Relaxed structures from a DFT study of interstitial Li at the coherent twin boundary on (111) in GaP (F-43m); a rotation twin

They can include metastable forms, forms that only their symmetry keeps from distorting, and reference structures, such as a clean host or a free molecule. Many lattices were held, and may come from another functional. Learned potentials proposed many of the starting structures, and made any amorphous part.

A periodic cell with the fault and a point defect at one site (144 Ga, 1 Li and 144 P atoms, charge +1), relaxed in r2SCAN:
289
Lattice="11.5961 -6.695 0 0 13.3901 0 0 0 37.8991" pbc="T T T"
Ga 9.64 -3.347 -0.003
Ga 0.002 0.004 0
Ga 7.735 0.003 -0.003
Ga 11.589 0.029 -0.002
Ga 9.692 3.349 -0.003
Ga 3.868 6.701 -0.003
Ga 7.744 6.723 -0.003
Ga 1.919 10.026 -0.003
Ga 5.817 10.026 -0.002
Li 3.859 2.23 0.777
P 3.869 0.011 2.349
P 1.943 3.346 2.349
P 11.594 -6.695 2.36
P 5.801 -3.344 2.359
P 9.668 -3.346 2.359
P 7.739 0 2.358
P 5.793 3.345 2.35
P 9.665 3.35 2.359
P 0.004 6.696 2.359
P 3.868 6.703 2.357
P 7.733 6.696 2.358
P 1.936 10.046 2.359
Ga 7.734 -4.462 3.158
Ga 1.927 -1.113 3.152
Ga 5.811 -1.113 3.152
Ga 9.671 -1.116 3.157
Ga -0.001 2.226 3.152
Ga 7.738 2.225 3.152
Ga 1.941 5.59 3.152
Ga 5.796 5.589 3.152
Ga 9.662 5.579 3.157
Ga 0.003 8.929 3.158
Ga 3.868 8.934 3.156
Ga 3.868 2.234 3.287
P 7.734 -4.464 5.517
P 1.937 -1.118 5.514
P 5.799 -1.117 5.513
P 9.666 -1.116 5.516
P 0.002 2.234 5.514
P 7.734 2.233 5.513
P 1.933 5.579 5.513
P 5.803 5.578 5.513
P 9.666 5.579 5.517
P 0.003 8.926 5.517
P 3.868 8.926 5.516
P 3.868 2.231 5.596
Ga 9.665 -5.58 6.31
Ga 3.869 -2.234 6.312
Ga 7.735 -2.233 6.31
Ga 1.912 1.102 6.328
Ga 5.824 1.103 6.328
Ga 9.668 1.115 6.31
Ga 0.001 4.464 6.313
Ga 3.868 4.489 6.329
Ga 7.735 4.464 6.312
Ga 1.935 7.812 6.31
Ga 5.801 7.812 6.31
Ga 0.001 11.157 6.31
P 9.666 -5.582 8.67
P 7.732 -2.234 8.669
P 1.931 1.11 8.681
P 5.803 1.111 8.682
P 9.665 1.113 8.67
P 0.001 4.461 8.671
P 3.867 4.465 8.682
P 7.733 4.461 8.67
P 1.934 7.808 8.669
P 5.8 7.808 8.669
P 0.002 11.156 8.669
P 3.867 11.155 8.67
Ga 9.664 -3.351 9.467
Ga 3.867 -0.006 9.471
Ga 7.737 -0.006 9.473
Ga 1.931 3.346 9.471
Ga 5.802 3.346 9.473
Ga 9.666 3.344 9.467
Ga 0.002 6.693 9.469
Ga 3.867 6.698 9.473
Ga 7.733 6.693 9.467
Ga 11.593 6.689 9.475
Ga 1.934 10.039 9.467
Ga 5.801 10.039 9.469
P 9.664 -3.353 11.84
P 3.866 -0.006 11.843
P 7.732 -0.006 11.844
P 1.933 3.342 11.843
P 5.798 3.343 11.844
P 9.664 3.342 11.84
P 0 6.69 11.841
P 3.865 6.692 11.844
P 7.731 6.69 11.84
P 11.595 6.689 11.845
P 1.933 10.037 11.84
P 5.798 10.037 11.841
Ga 7.731 -2.238 12.635
Ga 1.932 1.11 12.635
Ga 5.799 1.11 12.635
Ga 9.664 1.111 12.635
Ga -0.001 4.458 12.634
Ga 3.865 4.459 12.635
Ga 7.732 4.459 12.634
Ga 1.932 7.806 12.634
Ga 5.799 7.806 12.635
Ga 9.662 7.806 12.635
Ga 0 11.152 12.635
Ga 3.865 11.152 12.634
P 7.729 -2.239 14.996
P 11.594 -2.238 14.996
P 1.931 1.109 14.996
P 5.797 1.109 14.996
P 9.663 1.109 14.996
P 3.864 4.457 14.996
P 7.729 4.457 14.995
P 11.595 4.457 14.996
P 1.931 7.804 14.996
P 5.797 7.805 14.996
P 9.662 7.805 14.996
P 3.864 11.152 14.995
Ga 11.594 -4.47 15.785
Ga 5.796 -1.123 15.785
Ga 9.661 -1.123 15.784
Ga 3.863 2.225 15.784
Ga 7.73 2.225 15.784
Ga 11.594 2.225 15.785
Ga 1.931 5.573 15.784
Ga 5.796 5.573 15.784
Ga 9.661 5.572 15.784
Ga 3.863 8.92 15.784
Ga 7.729 8.92 15.785
Ga 1.931 12.267 15.784
P 11.594 -4.468 18.149
P 5.796 -1.121 18.149
P 9.661 -1.12 18.148
P 3.863 2.227 18.149
P 7.729 2.228 18.149
P 11.594 2.227 18.149
P 1.931 5.575 18.149
P 5.796 5.575 18.149
P 9.661 5.575 18.148
P 3.863 8.923 18.148
P 7.729 8.923 18.149
P 1.931 12.27 18.149
Ga 9.661 -3.352 18.935
Ga 3.863 -0.004 18.936
Ga 7.728 -0.004 18.935
Ga 11.594 -0.005 18.935
Ga 1.93 3.344 18.936
Ga 5.796 3.343 18.935
Ga 9.662 3.344 18.935
Ga 3.863 6.691 18.935
Ga 7.728 6.691 18.935
Ga 11.594 6.691 18.936
Ga 1.93 10.039 18.936
Ga 5.796 10.038 18.936
P 9.661 -3.349 21.302
P 3.863 -0.002 21.302
P 7.728 -0.002 21.302
P 11.594 -0.002 21.302
P 1.93 3.346 21.302
P 5.796 3.346 21.302
P 9.661 3.346 21.302
P 3.863 6.693 21.302
P 7.728 6.693 21.302
P 11.594 6.693 21.302
P 1.93 10.041 21.302
P 5.796 10.041 21.302
Ga 7.729 -2.233 22.088
Ga 11.593 -2.233 22.088
Ga 1.931 1.115 22.088
Ga 5.795 1.114 22.088
Ga 9.661 1.114 22.088
Ga 3.863 4.461 22.088
Ga 7.729 4.462 22.087
Ga 11.593 4.462 22.088
Ga 1.931 7.809 22.088
Ga 5.795 7.809 22.088
Ga 9.661 7.809 22.088
Ga 3.863 11.156 22.088
P 9.661 -5.578 24.457
P 3.864 -2.231 24.456
P 7.729 -2.231 24.457
P 11.594 -2.23 24.456
P 1.931 1.117 24.457
P 5.796 1.117 24.456
P 9.662 1.117 24.456
P 3.864 4.464 24.456
P 7.729 4.464 24.456
P 11.594 4.465 24.457
P 1.931 7.812 24.457
P 5.796 7.812 24.457
Ga 7.729 -4.462 25.24
Ga 11.594 -4.462 25.24
Ga 1.931 -1.115 25.239
Ga 5.796 -1.115 25.239
Ga 9.662 -1.115 25.24
Ga 3.863 2.233 25.24
Ga 7.729 2.233 25.239
Ga 11.594 2.233 25.24
Ga 1.931 5.58 25.24
Ga 5.797 5.581 25.239
Ga 9.661 5.58 25.24
Ga 3.863 8.928 25.24
P 7.73 -4.461 27.61
P 1.932 -1.114 27.608
P 5.797 -1.113 27.608
P 9.663 -1.113 27.61
P -0.001 2.235 27.609
P 3.865 2.235 27.609
P 7.73 2.235 27.608
P 1.932 5.582 27.609
P 5.798 5.582 27.608
P 9.663 5.582 27.61
P -0.001 8.93 27.61
P 3.864 8.93 27.61
Ga 5.797 -3.344 28.397
Ga 9.663 -3.345 28.398
Ga 0 0.003 28.394
Ga 3.864 0.003 28.395
Ga 7.729 0.003 28.393
Ga 1.932 3.351 28.396
Ga 5.798 3.35 28.395
Ga 9.662 3.35 28.398
Ga -0.001 6.698 28.397
Ga 3.865 6.697 28.393
Ga 7.73 6.698 28.398
Ga 1.931 10.046 28.398
P 5.799 -3.341 30.782
P 9.664 -3.342 30.782
P 0.002 0.007 30.778
P 3.866 0.006 30.78
P 7.729 0.007 30.777
P 1.933 3.354 30.78
P 5.799 3.354 30.78
P 9.663 3.353 30.782
P 0.001 6.701 30.782
P 3.866 6.7 30.777
P 7.73 6.701 30.782
P 1.933 10.05 30.782
Ga 7.732 -4.457 31.565
Ga 1.933 -1.107 31.563
Ga 5.799 -1.108 31.563
Ga 9.661 -1.108 31.559
Ga 0.002 2.237 31.563
Ga 3.866 2.238 31.558
Ga 7.73 2.237 31.563
Ga 1.935 5.586 31.564
Ga 5.797 5.585 31.563
Ga 9.666 5.587 31.56
Ga 0.001 8.933 31.565
Ga 3.866 8.93 31.559
P 7.732 -4.457 33.937
P 1.932 -1.107 33.938
P 5.8 -1.108 33.937
P 9.656 -1.105 33.929
P 0.003 2.236 33.937
P 3.867 2.238 33.932
P 7.731 2.235 33.937
P 1.936 5.586 33.937
P 5.797 5.585 33.937
P 9.673 5.59 33.93
P 0.001 8.933 33.937
P 3.867 8.923 33.929
Ga 9.664 -5.571 34.721
Ga 7.731 -2.227 34.721
Ga 11.59 -2.221 34.69
Ga 1.939 1.125 34.717
Ga 5.795 1.124 34.717
Ga 9.666 1.124 34.72
Ga 3.867 4.464 34.717
Ga 7.739 4.473 34.692
Ga 1.932 7.818 34.72
Ga 5.802 7.817 34.721
Ga 0.002 11.163 34.721
Ga 3.867 11.156 34.69
P 9.676 -5.568 37.093
P 7.722 -2.223 37.093
P 11.533 -2.189 37.066
P 1.945 1.126 37.103
P 5.791 1.125 37.102
P 9.657 1.127 37.092
P 3.868 4.457 37.102
P 7.797 4.504 37.067
P 1.933 7.804 37.092
P 5.802 7.803 37.093
P 3.868 11.086 37.066
P 0.013 11.168 37.092
Ga 3.869 -0.128 37.841
Ga 1.822 3.419 37.841
Ga 5.912 3.416 37.844

A periodic cell with the fault and a point defect at one site (144 Ga, 1 Li and 144 P atoms, charge +1), relaxed in r2SCAN:
289
Lattice="11.5961 -6.695 0 0 13.3901 0 0 0 37.8991" pbc="T T T"
Li 1.942 1.122 1.562
P 9.65 -3.339 2.353
P 3.894 -0.014 2.367
P 7.737 0.005 2.352
P 11.591 0.002 2.352
P 9.667 3.343 2.352
P 1.935 3.378 2.367
P 5.814 3.357 2.353
P 3.873 6.698 2.352
P 7.728 6.7 2.352
P 11.575 6.682 2.365
P 1.933 10.026 2.352
P 5.798 10.037 2.353
Ga 11.555 -4.437 3.187
Ga 5.844 -1.141 3.171
Ga 9.664 -1.111 3.158
Ga 7.737 2.231 3.158
Ga 11.594 2.229 3.158
Ga 3.912 2.258 3.191
Ga 1.934 5.631 3.171
Ga 5.801 5.585 3.158
Ga 9.623 5.556 3.17
Ga 3.87 8.924 3.159
Ga 7.727 8.925 3.159
Ga 1.935 12.225 3.187
P 7.728 -4.463 5.518
P 11.593 -4.462 5.534
P 5.798 -1.116 5.525
P 9.662 -1.115 5.518
P 3.868 2.233 5.536
P 7.733 2.232 5.518
P 1.933 5.579 5.525
P 5.8 5.58 5.518
P 9.664 5.579 5.524
P -0.001 8.924 5.518
P 3.865 8.924 5.518
P 1.933 12.27 5.534
Ga 7.734 -2.234 6.317
Ga 11.592 -2.225 6.319
Ga 1.932 1.115 6.318
Ga 5.807 1.116 6.319
Ga 9.663 1.116 6.315
Ga 3.87 4.471 6.319
Ga 7.728 4.462 6.316
Ga 11.592 4.456 6.318
Ga 1.933 7.814 6.317
Ga 5.798 7.81 6.316
Ga 9.655 7.811 6.318
Ga 3.87 11.15 6.319
P 7.73 -2.233 8.674
P 1.932 1.114 8.674
P 5.799 1.114 8.675
P 9.663 1.114 8.673
P -0.001 4.463 8.675
P 3.865 4.464 8.675
P 7.73 4.462 8.674
P 11.594 4.461 8.674
P 1.932 7.809 8.674
P 5.797 7.81 8.673
P 9.662 7.809 8.675
P 3.866 11.156 8.675
Ga 9.662 -3.349 9.47
Ga 3.866 -0.002 9.471
Ga 7.732 -0.002 9.471
Ga 1.932 3.348 9.471
Ga 5.798 3.347 9.473
Ga 9.662 3.345 9.471
Ga -0.001 6.695 9.473
Ga 3.865 6.696 9.472
Ga 7.729 6.693 9.471
Ga 11.595 6.693 9.472
Ga 1.932 10.041 9.47
Ga 5.798 10.041 9.473
P 9.663 -3.349 11.842
P 3.864 -0.001 11.842
P 7.73 -0.002 11.843
P 1.932 3.346 11.842
P 5.797 3.346 11.844
P 9.662 3.346 11.843
P -0.001 6.694 11.844
P 3.864 6.694 11.843
P 7.729 6.693 11.843
P 1.932 10.041 11.842
P 5.797 10.041 11.844
P -0.001 13.389 11.843
Ga 7.73 -2.233 12.636
Ga 11.595 -2.234 12.636
Ga 1.932 1.114 12.635
Ga 5.797 1.114 12.636
Ga 9.662 1.114 12.636
Ga 3.864 4.462 12.636
Ga 7.73 4.462 12.636
Ga 11.595 4.461 12.635
Ga 1.932 7.81 12.636
Ga 5.797 7.809 12.636
Ga 9.662 7.809 12.636
Ga 3.864 11.157 12.636
P 7.73 -2.233 14.997
P 1.932 1.115 14.996
P 5.797 1.115 14.996
P 9.663 1.115 14.997
P -0.001 4.463 14.996
P 3.864 4.462 14.997
P 7.73 4.462 14.997
P 11.595 4.463 14.996
P 1.932 7.81 14.997
P 5.797 7.81 14.997
P 9.663 7.81 14.996
P 3.865 11.157 14.996
Ga 5.797 -1.117 15.786
Ga 9.662 -1.117 15.785
Ga -0.001 2.231 15.785
Ga 3.864 2.23 15.785
Ga 7.73 2.23 15.786
Ga 1.932 5.578 15.785
Ga 5.797 5.578 15.786
Ga 9.662 5.578 15.786
Ga -0.001 8.926 15.786
Ga 3.864 8.926 15.786
Ga 7.73 8.925 15.786
Ga 1.932 12.273 15.785
P 7.732 -4.463 18.149
P 1.933 -1.116 18.149
P 5.799 -1.116 18.149
P 9.664 -1.116 18.149
P 0.001 2.232 18.149
P 3.866 2.232 18.149
P 7.732 2.232 18.149
P 1.934 5.579 18.149
P 5.799 5.579 18.149
P 9.664 5.579 18.149
P 0.001 8.927 18.149
P 3.866 8.927 18.149
Ga 5.799 -3.347 18.937
Ga 9.665 -3.347 18.936
Ga 0.001 0 18.936
Ga 3.866 0 18.935
Ga 7.732 0 18.936
Ga 1.934 3.348 18.936
Ga 5.799 3.348 18.937
Ga 9.664 3.348 18.936
Ga 0.001 6.695 18.936
Ga 3.866 6.695 18.936
Ga 7.731 6.695 18.936
Ga 1.933 10.043 18.936
P 5.798 -3.346 21.303
P 9.664 -3.346 21.302
P 0 0.001 21.302
P 3.866 0.001 21.301
P 7.731 0.001 21.302
P 1.933 3.349 21.302
P 5.799 3.349 21.302
P 9.664 3.349 21.302
P 0 6.696 21.302
P 3.866 6.696 21.302
P 7.731 6.696 21.302
P 1.933 10.044 21.302
Ga 9.664 -5.578 22.088
Ga 3.866 -2.23 22.088
Ga 7.731 -2.23 22.088
Ga 1.933 1.117 22.088
Ga 5.798 1.117 22.088
Ga 9.664 1.117 22.088
Ga 0 4.464 22.088
Ga 3.866 4.464 22.088
Ga 7.731 4.465 22.088
Ga 1.933 7.812 22.088
Ga 5.798 7.812 22.088
Ga 0 11.159 22.088
P 9.664 -5.578 24.456
P 3.866 -2.231 24.456
P 7.731 -2.23 24.456
P 1.933 1.117 24.456
P 5.798 1.117 24.456
P 9.664 1.117 24.456
P 0 4.465 24.456
P 3.866 4.464 24.456
P 7.731 4.464 24.456
P 1.933 7.812 24.456
P 5.798 7.812 24.456
P 0 11.16 24.456
Ga 7.731 -4.462 25.24
Ga 1.933 -1.115 25.24
Ga 5.798 -1.114 25.24
Ga 9.663 -1.115 25.24
Ga 0 2.233 25.24
Ga 3.865 2.233 25.24
Ga 7.731 2.233 25.24
Ga 1.933 5.58 25.24
Ga 5.798 5.581 25.24
Ga 9.663 5.58 25.239
Ga 0 8.928 25.24
Ga 3.865 8.928 25.24
P 7.731 -4.462 27.608
P 1.933 -1.115 27.609
P 5.798 -1.115 27.609
P 9.664 -1.115 27.608
P 0 2.233 27.609
P 3.866 2.233 27.609
P 7.731 2.233 27.608
P 1.933 5.58 27.608
P 5.799 5.581 27.608
P 9.664 5.58 27.608
P 0 8.928 27.608
P 3.866 8.928 27.608
Ga 5.798 -3.346 28.395
Ga 9.664 -3.346 28.396
Ga 0 0.001 28.395
Ga 3.866 0.001 28.396
Ga 7.731 0.001 28.396
Ga 1.933 3.349 28.396
Ga 5.798 3.349 28.395
Ga 9.664 3.349 28.396
Ga 0 6.696 28.395
Ga 3.866 6.696 28.396
Ga 7.731 6.696 28.396
Ga 1.933 10.043 28.396
P 5.798 -3.346 30.779
P 9.662 -3.346 30.779
P 0 0.001 30.78
P 3.866 0.001 30.78
P 7.731 0.002 30.779
P 1.933 3.349 30.78
P 5.799 3.349 30.779
P 9.664 3.349 30.779
P 0 6.696 30.779
P 3.866 6.696 30.779
P 7.731 6.697 30.779
P 1.933 10.042 30.779
Ga 7.73 -4.462 31.563
Ga 11.595 -4.462 31.559
Ga 1.933 -1.116 31.559
Ga 5.8 -1.115 31.563
Ga 9.664 -1.114 31.563
Ga 3.866 2.233 31.559
Ga 7.732 2.233 31.563
Ga 1.933 5.582 31.562
Ga 5.799 5.581 31.563
Ga 9.663 5.58 31.562
Ga -0.001 8.927 31.563
Ga 3.866 8.928 31.563
P 7.729 -4.461 33.934
P 11.589 -4.459 33.933
P 5.801 -1.116 33.935
P 9.662 -1.113 33.934
P 3.873 2.237 33.934
P 7.733 2.234 33.934
P 1.933 5.583 33.935
P 5.8 5.582 33.934
P 9.661 5.579 33.934
P 0 8.926 33.934
P 3.866 8.926 33.934
P 1.933 12.267 33.934
Ga 3.871 -2.234 34.713
Ga 7.733 -2.231 34.72
Ga 1.933 1.117 34.666
Ga 5.805 1.114 34.713
Ga 9.664 1.117 34.72
Ga 0 4.47 34.713
Ga 3.866 4.471 34.713
Ga 7.73 4.463 34.72
Ga 11.591 4.461 34.713
Ga 1.933 7.815 34.72
Ga 5.798 7.812 34.72
Ga 9.658 7.809 34.713
P 7.732 -2.231 37.093
P 11.584 -2.22 37.087
P 1.934 1.117 37.064
P 5.814 1.122 37.087
P 9.664 1.117 37.092
P 11.594 4.449 37.087
P 3.878 4.475 37.087
P 7.73 4.463 37.092
P 1.933 7.813 37.092
P 5.799 7.811 37.092
P 9.649 7.817 37.087
P 3.869 11.143 37.087
Ga 3.912 -0.026 37.85
Ga 1.934 3.401 37.85
Ga 11.554 6.671 37.849
Ga 5.807 -3.352 37.883
Ga 9.661 -3.345 37.884
Ga 7.739 -0.003 37.883
Ga 9.657 3.344 37.883
Ga 5.801 3.35 37.884
Ga 0 6.705 37.883
Ga 3.866 6.705 37.883
Ga 7.724 6.691 37.883
Ga 1.933 10.04 37.884

A periodic cell with the fault and a point defect at one site (144 Ga, 1 Li and 144 P atoms, charge +1), relaxed in r2SCAN:
289
Lattice="11.5961 -6.695 0 0 13.3901 0 0 0 37.8991" pbc="T T T"
Ga 5.801 10.039 -0.004
Ga 0.001 13.387 -0.004
P 9.667 -3.352 2.357
P 3.868 -0.004 2.357
P 7.733 -0.004 2.357
P 1.935 3.344 2.357
P 5.8 3.344 2.358
P 9.665 3.343 2.357
P 0.002 6.691 2.357
P 3.868 6.692 2.357
P 7.733 6.691 2.355
P 1.935 10.038 2.357
P 5.801 10.039 2.359
P 0.002 13.386 2.359
Ga 5.801 -1.119 3.146
Ga 9.666 -1.12 3.146
Ga 0.003 2.228 3.147
Ga 3.868 2.228 3.146
Ga 7.733 2.228 3.147
Ga 1.935 5.576 3.146
Ga 5.8 5.576 3.146
Ga 9.665 5.575 3.146
Ga 0.002 8.923 3.146
Ga 3.868 8.923 3.147
Ga 7.734 8.923 3.146
Ga 1.935 12.27 3.146
P 5.798 -1.119 5.511
P 9.664 -1.119 5.511
P 0 2.229 5.511
P 3.866 2.229 5.511
P 7.731 2.229 5.511
P 1.933 5.576 5.51
P 5.798 5.576 5.511
P 9.664 5.576 5.51
P 0 8.924 5.51
P 3.866 8.924 5.511
P 7.731 8.924 5.511
P 1.933 12.271 5.511
Ga 7.731 -2.235 6.298
Ga 1.933 1.113 6.298
Ga 5.798 1.113 6.298
Ga 9.664 1.113 6.298
Ga 0.001 4.46 6.298
Ga 3.865 4.461 6.297
Ga 7.731 4.461 6.297
Ga 1.933 7.808 6.297
Ga 5.798 7.808 6.298
Ga 9.664 7.808 6.298
Ga 0 11.155 6.297
Ga 3.865 11.156 6.298
P 7.729 -2.234 8.663
P 11.595 -2.234 8.663
P 1.931 1.114 8.663
P 5.797 1.114 8.663
P 9.662 1.113 8.663
P 3.864 4.461 8.663
P 7.729 4.461 8.663
P 11.595 4.461 8.663
P 1.931 7.808 8.663
P 5.797 7.809 8.663
P 9.662 7.808 8.663
P 3.864 11.156 8.663
Ga 9.662 -3.349 9.453
Ga 3.864 -0.002 9.453
Ga 7.729 -0.002 9.453
Ga 11.595 -0.002 9.454
Ga 1.931 3.346 9.453
Ga 5.797 3.345 9.454
Ga 9.662 3.346 9.453
Ga 3.864 6.693 9.453
Ga 7.729 6.693 9.453
Ga 11.595 6.693 9.454
Ga 1.931 10.04 9.453
Ga 5.797 10.04 9.454
P 9.661 -3.348 11.834
P 3.863 0 11.832
P 7.728 0 11.834
P 11.593 0 11.834
P 1.93 3.347 11.834
P 5.796 3.348 11.835
P 9.661 3.347 11.834
P 3.863 6.695 11.833
P 7.728 6.695 11.834
P 11.593 6.695 11.835
P 1.93 10.042 11.833
P 5.796 10.042 11.835
Ga 7.728 -2.232 12.62
Ga 11.593 -2.232 12.62
Ga 1.93 1.116 12.619
Ga 5.795 1.116 12.619
Ga 9.661 1.116 12.62
Ga 3.862 4.463 12.62
Ga 7.728 4.464 12.62
Ga 11.593 4.463 12.62
Ga 1.93 7.811 12.619
Ga 5.795 7.81 12.62
Ga 9.66 7.811 12.62
Ga 3.862 11.159 12.618
P 9.661 -5.577 14.989
P 3.864 -2.229 14.987
P 7.729 -2.23 14.989
P 11.594 -2.229 14.989
P 1.931 1.117 14.987
P 5.795 1.117 14.987
P 9.662 1.118 14.989
P 3.864 4.465 14.989
P 7.729 4.465 14.989
P 11.594 4.465 14.989
P 1.93 7.812 14.988
P 5.796 7.812 14.989
Ga 7.728 -4.462 15.771
Ga 11.595 -4.462 15.768
Ga 1.931 -1.115 15.769
Ga 5.796 -1.114 15.769
Ga 9.661 -1.114 15.772
Ga 3.863 2.234 15.769
Ga 7.728 2.233 15.768
Ga 11.595 2.234 15.771
Ga 1.931 5.58 15.771
Ga 5.796 5.581 15.771
Ga 9.661 5.581 15.771
Ga 3.863 8.929 15.767
P 7.729 -4.46 18.144
P 1.932 -1.113 18.142
P 5.798 -1.112 18.142
P 9.663 -1.112 18.144
P 0.001 2.234 18.139
P 3.865 2.236 18.142
P 7.729 2.234 18.139
P 1.932 5.582 18.144
P 5.798 5.582 18.144
P 9.663 5.583 18.144
P 0 8.93 18.144
P 3.865 8.932 18.139
Ga 5.796 -3.343 18.922
Ga 9.665 -3.346 18.919
Ga 0.001 0.005 18.922
Ga 3.864 0.003 18.918
Ga 7.729 0.005 18.924
Ga 1.932 3.349 18.924
Ga 5.798 3.349 18.923
Ga 9.661 3.349 18.919
Ga 0 6.698 18.925
Ga 3.865 6.701 18.919
Ga 7.73 6.699 18.925
Ga 1.934 10.046 18.924
P 5.796 -3.345 21.299
P 9.673 -3.349 21.291
P 0.002 0.005 21.299
P 3.866 0.003 21.293
P 7.73 0.005 21.299
P 1.932 3.348 21.299
P 5.8 3.348 21.3
P 9.656 3.346 21.291
P 0.001 6.698 21.299
P 3.866 6.707 21.291
P 7.731 6.698 21.299
P 1.936 10.046 21.299
Ga 9.663 -5.578 22.083
Ga 3.867 -2.223 22.08
Ga 7.739 -2.233 22.053
Ga 1.938 1.116 22.08
Ga 5.793 1.115 22.08
Ga 9.665 1.117 22.083
Ga 0.002 4.468 22.083
Ga 3.866 4.474 22.053
Ga 7.73 4.468 22.083
Ga 11.59 4.462 22.054
Ga 1.932 7.814 22.083
Ga 5.801 7.813 22.083
P 7.799 -2.268 24.428
P 11.534 4.429 24.429
P 3.867 4.54 24.429
P 9.675 -5.585 24.455
P 3.868 -2.219 24.465
P 1.944 1.113 24.465
P 5.791 1.111 24.465
P 9.655 1.111 24.455
P 0.013 4.461 24.455
P 7.721 4.46 24.455
P 1.933 7.825 24.455
P 5.801 7.825 24.455
Ga 5.914 -1.181 25.204
Ga 3.867 2.362 25.205
Ga 1.824 12.212 25.205
Ga 9.691 -1.111 25.257
Ga 0 2.234 25.261
Ga 7.733 2.234 25.261
Ga 11.587 2.21 25.257
Ga 1.92 5.602 25.257
Ga 5.815 5.602 25.258
Ga 9.639 5.583 25.258
Ga 3.867 8.927 25.261
Ga 7.743 8.904 25.258
Li 3.876 0.001 26.047
P 7.731 -4.462 27.618
P 11.594 -4.461 27.62
P 1.942 -1.111 27.61
P 5.792 -1.111 27.61
P 9.664 -1.115 27.618
P 3.867 2.223 27.61
P 7.735 2.234 27.62
P 1.935 5.579 27.618
P 5.799 5.579 27.618
P 9.667 5.58 27.618
P 0.002 8.928 27.618
P 3.867 8.923 27.62
Ga 11.593 -6.688 28.419
Ga 9.661 -3.345 28.421
Ga 7.737 0.007 28.417
Ga 1.926 3.348 28.417
Ga 5.807 3.348 28.418
Ga 9.668 3.35 28.42
Ga 0.001 6.695 28.422
Ga 3.866 6.691 28.42
Ga 7.732 6.695 28.421
Ga 1.937 10.035 28.417
Ga 5.795 10.036 28.418
Ga 3.867 0 28.556
P 5.8 -3.348 30.791
P 9.665 -3.349 30.792
P 0.001 -0.001 30.791
P 7.734 -0.001 30.79
P 1.933 3.348 30.789
P 5.799 3.348 30.791
P 9.664 3.347 30.792
P 0.001 6.694 30.793
P 3.867 6.695 30.792
P 7.732 6.694 30.792
P 1.933 10.04 30.789
P 3.867 -0.001 30.873
Ga 7.735 -4.465 31.588
Ga 5.824 -1.128 31.608
Ga 9.668 -1.118 31.588
Ga 0.001 2.231 31.589
Ga 7.733 2.231 31.588
Ga 11.595 2.23 31.588
Ga 3.866 2.258 31.608
Ga 1.935 5.581 31.588
Ga 5.799 5.582 31.588
Ga 9.663 5.577 31.588
Ga 3.867 8.926 31.589
Ga 1.912 12.259 31.608
P 7.732 -4.465 33.948
P 9.665 -1.117 33.948
P 0.001 2.23 33.947
P 7.733 2.23 33.947
P 1.934 5.578 33.947
P 5.8 5.578 33.948
P 9.665 5.578 33.948
P 0.002 8.925 33.948
P 3.867 8.925 33.947
P 5.804 -1.119 33.961
P 3.867 2.234 33.961
P 1.931 12.27 33.961
Ga 9.665 -5.581 34.741
Ga 7.738 -2.236 34.746
Ga 1.931 1.116 34.744
Ga 5.803 1.117 34.744
Ga 9.666 1.114 34.74
Ga 0.002 4.462 34.74
Ga 3.867 4.468 34.746
Ga 7.733 4.462 34.74
Ga 11.593 4.459 34.746
Ga 1.934 7.809 34.74
Ga 5.8 7.809 34.74
Ga 3.868 11.153 34.745
P 7.734 -2.236 37.106
P 1.934 1.113 37.104
P 5.801 1.114 37.104
P 9.665 1.113 37.101
P 0.002 4.461 37.102
P 3.868 4.462 37.105
P 7.732 4.46 37.101
P 1.934 7.808 37.101
P 5.8 7.809 37.102
P 9.666 7.808 37.102
P 0.001 11.155 37.106
P 3.868 11.155 37.105
Ga 9.668 -3.351 37.894
Ga 3.868 -0.002 37.893
Ga 7.734 -0.003 37.894
Ga 1.935 3.345 37.893
Ga 5.8 3.346 37.895
Ga 9.664 3.344 37.893
Ga 0.002 6.692 37.894
Ga 3.868 6.694 37.893
Ga 7.733 6.692 37.891
Ga 1.935 10.038 37.894
